Calculations on CsAgBr2 in P4/mmm with r2SCAN (remark: doubtful: the cell and its end members may not have kept one structure) yield an enthalpy of mixing ΔH_mix from the Fm-3m end members AgBr and CsBr of 281.4 meV atom⁻¹.

With PET-OMAD-S (machine-learned potential), we obtain for CsAg3Br4 in Pm-3m (remark: doubtful: the cell and its end members may not have kept one structure) an enthalpy of mixing ΔH_mix from the Fm-3m end members AgBr and CsBr of 269.2 meV atom⁻¹.